Compound, Space group, Case, Theory, Mean isomer shift against Ru metal [mm/s]
Ru6SnZr5, Immm, ruthenium-99 Mössbauer spectra, r²SCAN, -0.21
InRu5Si2Zr2, P4/mbm, ruthenium-99 Mössbauer spectra, r²SCAN, -0.40
Nb3NiRu2, Cmmm, 99Ru Mössbauer spectrum, r²SCAN, 0.06
ScTa4Ru5, P4/mmm, 99Ru Mössbauer spectrum, r²SCAN, -0.03
B2GaHf2Ru5, P4/mbm, ruthenium-99 Mössbauer spectra, r²SCAN, -0.25
V5Ru4Ir, P4/mmm, 99Ru Mössbauer spectrum, r²SCAN, 0.11
ZrNb2Ru3, P4/mmm, 99Ru Mössbauer spectrum, r²SCAN, 0.01
CoHf4Ru3, Pmmm, ruthenium-99 Mössbauer spectra, r²SCAN, -0.02
AsRu6V5, Immm, ruthenium-99 Mössbauer spectra, r²SCAN, -0.07
Ru3Sn6Sr, Cmcm, ruthenium-99 Mössbauer spectra, r²SCAN, -0.59
LiRu5V4, P4/mmm, ruthenium-99 Mössbauer spectra, r²SCAN, 0.06
NiRu6Ta5, Immm, ruthenium-99 Mössbauer spectra, r²SCAN, -0.06
Mg3O6Ru, R-3, ruthenium-99 Mössbauer spectra, r²SCAN, 0.36
Ga3Ru4Zr2, C2/m, ruthenium-99 Mössbauer spectra, r²SCAN, -0.41
Cl6CsRb2Ru, R-3m, ruthenium-99 Mössbauer spectra, r2SCAN+rVV10, -0.65
Zr3Ru4In, R-3m, 99Ru Mössbauer spectrum, r²SCAN, -0.26
Ru4Rh3Pt2, C2/m, 99Ru Mössbauer spectrum, r²SCAN, -0.10
Al5AsRu6, Immm, ruthenium-99 Mössbauer spectra, r²SCAN, -0.46
PuRuSb, P-62m, ruthenium-99 Mössbauer spectra, r²SCAN, -0.34
Ru3Ta, R-3m, ruthenium-99 Mössbauer spectra, r²SCAN, 0.02
Sc4MnRu3, I4/mmm, 99Ru Mössbauer spectrum, r²SCAN, -0.10
Sc11Ru4, Fm-3m, 99Ru Mössbauer spectrum, r²SCAN, 0.14
PtRuTi, Amm2, ruthenium-99 Mössbauer spectra, r²SCAN, -0.14
Ba4LaRu3O12, C2/m, 99Ru Mössbauer spectrum, r²SCAN, -0.12
Mg2Ru5B4, Pbam, 99Ru Mössbauer spectrum, r²SCAN, -0.31
Ru3Si2V2, R3m, ruthenium-99 Mössbauer spectra, r²SCAN, -0.15
Ru6Ta5V, Immm, ruthenium-99 Mössbauer spectra, r²SCAN, 0.01
MnRu3Si2, P4/mmm, ruthenium-99 Mössbauer spectra, r²SCAN, -0.35
InRu3V2, P4/mmm, ruthenium-99 Mössbauer spectra, r²SCAN, -0.13
LaSc5Ru4, P4/mmm, 99Ru Mössbauer spectrum, r²SCAN, -0.10
P2Ru3, P-3m1, ruthenium-99 Mössbauer spectra, r²SCAN, -0.50
Zr6Ru5Ir, Immm, 99Ru Mössbauer spectrum, r²SCAN, -0.07